Calculated properties

Sr₂P₇Cl (C2/c)
functional: r2SCAN+SOC
valence spin splitting: 0.00 meV
valence spin splitting coefficient α: 0.00 eV Å
conduction spin splitting: 0.00 meV
conduction spin splitting coefficient α: 0.00 eV Å

cesium sodium plutonium chloride Cs₃NaPu₂Cl₉ (P-3m1)
functional: r2SCAN+rVV10
computed band gap: 0.00 eV

Mg2TiIr2 (Cmmm)
functional: r²SCAN
states at Fermi level with spin-orbit coupling: 0.31 per eV per atom
cohesive energy with spin-orbit coupling: 4.80 eV/atom

KVP2O7 (P21/c)
functional: r2SCAN+U
quadrupole coupling size (V): 11.0 MHz
highest NQR line (V): 2.36 MHz

intermetallic Ca₂Au₉Ga₃ (C222)
functional: r²SCAN
mean Bader basin volume (Ca): 13.1 Å³
mean Bader basin volume (Au): 21.9 Å³
mean Bader basin volume (Ga): 13.6 Å³

Y₅GeSe₄ (Immm)
functional: r²SCAN
electrons per atom (filled shells, Y 4d): 2.1
electrons per atom (filled shells, Ge 4s): 1.3
band centre from the Fermi level (filled shells, Ge 4s): -8.61 eV
electrons per atom (filled shells, Ge 4p): 3.3
band centre from the Fermi level (filled shells, Ge 4p): -2.13 eV
electrons per atom (filled shells, Se 4p): 4.6

silver cadmium bromide Ag₂CdBr₅ (Cmcm)
functional: r2SCAN+rVV10
formation energy: -0.56 eV/atom

intermetallic BaSr₂Bi₂ (P-3m1)
functional: r2SCAN shifted to the HSE06 gap+SOC
refractive index at 589 nm (across c): 3.38
refractive index at 589 nm (along c): 3.98